DFT results

The (100) surface of Ca2Pd2Ge (space group C2/c) (9.4 Å film) was studied in DFT-PBEsol, where its computed band gap equals 0.00 eV. Within DFT-HSE06, ZnTe (space group No. 2) is found to have a computed band gap of 2.11 eV. In experiments on ZnTe (cubic, F-43m), the band gap is 2.28 eV (300 K, direct). ordered Mg₀.₂₅Hg₀.₇₅Se₀.₂₅Te₀.₇₅(11-20) surface (space group No. 160) (4.5 Å film) was studied in HISS, where its computed band gap equals 2.48 eV. The (11-20) surface of ZrAuCu (space group P-6m2) (13.4 Å film) was studied in DFT-HSE06, where its computed band gap equals 0.00 eV. Y₂Sb(100) surface (space group No. 139) (6.6 Å film) was studied in DFT-PBEsol, where its computed band gap equals 0.00 eV. The (11-20) surface of CaNbO3 (space group R3c) (5.6 Å film) was studied in DFT-r2SCAN, where its computed band gap equals 0.00 eV. Within BEEF-vdW, MgLuAlO₄(11-20) surface (space group No. 160) (8.4 Å film) is found to have a computed band gap of 3.19 eV. Within DFT-HSE06, a (110) surface slab of Y₂PtIn (about 10 Å thick (on the ordered crystal's own axes), with Ga for the outermost In) is found to have a computed band gap of 0.00 eV. Within SOGGA, CsAlSe₂(100) surface (space group No. 15) (10.6 Å film) is found to have a computed band gap of 2.22 eV. Within DFT-HSE06, Ba₂ScO₄(100) surface (space group No. 139) (10.3 Å film) is found to have a computed band gap of 0.00 eV. Pd₂Ni₂AgIn₅(11-20) surface (space group No. 156) (8.8 Å film) was studied in DFT-HSE06, where its computed band gap equals 0.00 eV. Within HSEsol, the (11-20) surface of CaZrO3 (space group R3c) (8.4 Å film) is found to have a computed band gap of 5.12 eV.